{"formula": "Hf2Si4C5", "sg": "R-3m, No. 166", "xc": "rev-vdW-DF2", "density of states within about 0.4 eV of the Fermi energy [states/eV per atom]": 0.195}
{"formula": "CrNbVN3", "sg": "P-6", "xc": "revPBE", "density of states within about 0.4 eV of the Fermi energy [states/eV per atom]": 0.358, "spin polarisation of the electronic states near the Fermi level [%]": 53.26, "maximum spin magnetic moment on a single atom [μB]": 1.585}
{"formula": "Ti2Re2SSe7", "sg": "P3m1, No. 156", "xc": "DFT-LDA", "density of states within about 0.4 eV of the Fermi energy [states/eV per atom]": 0.668}
{"formula": "TaNb2W3", "sg": "C2/m, No. 12", "xc": "DFT (PBEsol)", "density of states within about 0.4 eV of the Fermi energy [states/eV per atom]": 0.678, "energy relative to the Amm2 ordering [meV atom⁻¹]": 0.560}
{"formula": "MnFeNi2", "sg": "Cmmm, No. 65", "case": "+2.4% biaxial strain in the (100) plane", "xc": "revTPSS", "density of states within about 0.4 eV of the Fermi energy [states/eV per atom]": 0.910, "maximum spin magnetic moment on a single atom [μB]": 3.068}
{"formula": "As", "sg": "P63/mmc", "xc": "PBE+D3(BJ)", "remark": "doubtful", "density of states within about 0.4 eV of the Fermi energy [states/eV per atom]": 0.391}
{"formula": "RbAg4In6", "sg": "P-6m2", "case": "at 2 GPa", "xc": "DFT (PBEsol)", "density of states within about 0.4 eV of the Fermi energy [states/eV per atom]": 0.311}
{"formula": "Sn", "sg": "Pm-3m, No. 221", "xc": "MS2", "density of states within about 0.4 eV of the Fermi energy [states/eV per atom]": 0.545}
{"formula": "Ni8In3Bi", "sg": "P-6m2", "case": "at 1.5 GPa", "xc": "DFT (PBE)", "density of states within about 0.4 eV of the Fermi energy [states/eV per atom]": 0.735}
{"formula": "TaW2MoSe8", "sg": "Pmm2", "xc": "GFN1-xTB (tight binding)", "density of states within about 0.4 eV of the Fermi energy [states/eV per atom]": 0.291, "G_H [GPa]": 32.00, "E_VRH [GPa]": 79.93, "polycrystalline Poisson's ratio ν (Hill average)": 0.249}
{"formula": "HfMoZrTiO8", "sg": "P2, No. 3", "xc": "DFT-LDA", "density of states within about 0.4 eV of the Fermi energy [states/eV per atom]": 0.365, "spin polarisation of the electronic states near the Fermi level [%]": 62.73, "maximum spin magnetic moment on a single atom [μB]": 1.290}
{"formula": "WMoB4", "sg": "P-3m1, No. 164", "xc": "DFT (PBE)", "density of states within about 0.4 eV of the Fermi energy [states/eV per atom]": 0.286}
{"formula": "TiNb4VN6", "sg": "Pmm2, No. 25", "case": "at 8 GPa", "xc": "LAK", "density of states within about 0.4 eV of the Fermi energy [states/eV per atom]": 0.485}
{"formula": "Cu7GeO8", "sg": "Cm, No. 8", "xc": "r2SCAN meta-GGA", "density of states within about 0.4 eV of the Fermi energy [states/eV per atom]": 0.525}
{"formula": "Au3Cu5Sb8", "sg": "P-3m1, No. 164", "xc": "DFT (PBEsol)", "density of states within about 0.4 eV of the Fermi energy [states/eV per atom]": 0.425}
{"formula": "PbSiCSn", "sg": "P3m1, No. 156", "xc": "r2SCAN meta-GGA", "density of states within about 0.4 eV of the Fermi energy [states/eV per atom]": 0.341}